First-principles data

r2SCAN+D3(BJ) run on Sn4SbAs2 (space group I-42m), (101) surface, 10.5 Å film finished: work function = 4.46 eV
WC run on tetragonal Al2Au2Sr (space group P4/nmm, No. 129), (100) facet, 8.9 Å thin film finished: work function = 3.39 eV
DFT-PBEsol run on α-C2Ce, (110) facet, 15.7 Å thin film finished: work function = 2.68 eV; vs experimental value: C2Ce (I4/mmm): work function 2.49 eV
WC run on orthorhombic Cs2Ni3Te4 (space group Fmmm, No. 69), (110) facet, 8.5 Å thin film finished: work function = 3.17 eV
DFT-HSE06 run on tetragonal AuCu4 (space group I4/m, No. 87), (110) facet, 16.5 Å thin film finished: work function = 4.15 eV
DFT-PBEsol run on IrPd2Sn4, (10-11)-oriented slab, ~11 Å thick, indexed on the ordered crystal's axes, outermost Sn replaced by Ge finished: work function = 4.60 eV
DFT-PBEsol run on PdSe6WZr, Se-site Cl (ClSe) (site 4 of 6) in a sheet, 1 out of 18 (remark: doubtful) finished: work function = 5.17 eV
mBEEF run on cubic TiW3 (space group Fm-3m, No. 225), (110) facet, 6.7 Å thin film finished: work function = 4.81 eV
DFT-PBEsol run on Ta5Mn4Rh (space group P4/mmm), (110) surface, 8.5 Å film finished: work function = 4.66 eV
r2SCAN+rVV10 run on orthorhombic NiPd2Te2 (space group Ibam, No. 72), (010) facet, 11.3 Å thin film finished: work function = 4.64 eV
DFT-r2SCAN run on orthorhombic Nb (space group Cccm, No. 66), (001) facet, 4.8 Å thin film finished: work function = 4.43 eV; vs experimental value: Nb (bcc, Im-3m): work function 4.02 eV (single crystal, (001) face)
vdW-DF3-opt2 run on tetragonal BCoNSc (space group P4/nmm, No. 129), (100) facet, 8.2 Å thin film finished: work function = 4.27 eV
DFT-r2SCAN run on As2In2Mg, (10-10)-oriented slab, ~10 Å thick, indexed on the ordered crystal's axes, outermost In replaced by Al finished: work function = 4.85 eV
HISS run on Ba2Mg2Ga (space group C2/c), (001) surface, 11.2 Å film finished: work function = 2.71 eV
r2SCAN+rVV10 run on S10Sn2Ti2Zr, S-site As (AsS) (next to 3 Ti) in a sheet, 1 out of 30 finished: work function = 6.23 eV
DFT-HSE06 run on cubic AlMgNbRu (space group F-43m, No. 216), (110) facet, 17.7 Å thin film finished: work function = 4.20 eV
DFT-PBEsol run on tetragonal Mo2Ta3W (space group P4/mmm, No. 123), (101) facet, 9.1 Å thin film finished: work function = 3.93 eV
DFT-PBEsol run on tetragonal FeLaSn3 (space group I4mm, No. 107), (100) facet, 7.0 Å thin film finished: work function = 3.99 eV
DFT-PBEsol run on SrCuSn2, (001) film, about 9 Å thick, with Ge for the outermost Sn finished: work function = 3.88 eV
DFT-r2SCAN run on orthorhombic Al2NiTi (space group Cmcm, No. 63), (001) facet, 9.4 Å thin film finished: work function = 4.05 eV
DFT-HSE06 run on tetragonal Al5Ni3Pt2 (space group P4/mmm, No. 123), (110) facet, 6.3 Å thin film finished: work function = 4.87 eV
DFT-PBEsol run on orthorhombic Ag3Au4 (space group Immm, No. 71), (010) facet, 10.2 Å thin film finished: work function = 4.77 eV
HISS run on LaTlI, Ra substituting for La in a sheet, 1 in 8 finished: work function = 4.50 eV
DFT-PBEsol run on tetragonal Ga3YZn (space group I4mm, No. 107), (100) facet, 6.2 Å thin film finished: work function = 4.32 eV
r2SCAN+D3(BJ)-ATM run on monoclinic Sn2SrZn (space group P2_1/m, No. 11), (010) facet, 13.5 Å thin film finished: work function = 3.78 eV
DFT-r2SCAN run on orthorhombic Al8Ir2V (space group Immm, No. 71), (001) facet, 16.6 Å thin film finished: work function = 4.71 eV
rev-vdW-DF2 run on tetragonal C5HfTa3W (space group I4mm, No. 107), (110) facet, 6.7 Å thin film finished: work function = 3.93 eV
DFT-HSE06 run on BaPt2Al2 (space group P4/nmm), (100) surface, 4.4 Å film finished: work function = 2.99 eV
DFT-HSE06 run on tetragonal B2Ta2W (space group P4/mbm, No. 127), (100) facet, 9.1 Å thin film finished: work function = 4.21 eV
mBEEF run on monoclinic Cu2S5Sb2 (space group C2/m, No. 12), two-dimensional structure, 2 layers thick finished: work function = 6.21 eV
HISS run on EuCdSn (space group P63mc), (10-10) surface, 4.2 Å film finished: work function = 3.66 eV
DFT-PBEsol run on orthorhombic Au3Pd4 (space group Immm, No. 71), (010) facet, 5.9 Å thin film finished: work function = 5.29 eV